## Ni2Ag2Si2O7 (space group Ama2)
r2SCAN results
largest spin moment on one atom: 1.700 μB

## Ni4Si3Ge (space group Pm), -2.25% biaxial strain in the (010) plane
PET-OMat-S (machine-learned potential) results
volume: 12.4 Å³/atom

## YGa2AlN4 (space group P2/m)
PET-OMAD-S (machine-learned potential) results
lowest optical phonon at the zone centre (negative if imaginary): -36.65 cm⁻¹

## In4ZnMgN4F4 (space group F-43m)
PBE results
remark: doubtful
density of states within about 0.4 eV of the Fermi level: 0.201 states/eV per atom

## Ga3Sb2As (space group P3m1)
MACE-MPA-0 (machine-learned potential) results
volume: 27.8 Å³/atom

## InSc4N5 (space group Immm)
r2SCAN results
mean electron effective mass: 0.34 m_e

## HgMoTa2 (space group Fm-3m)
PBEsol results
lowest optical phonon at the zone centre (negative if imaginary): 117.4 cm⁻¹

## SnGe2 (space group C2/m), +2% biaxial strain in the (001) plane
GFN1-xTB (tight binding) results
volume: 27.2 Å³/atom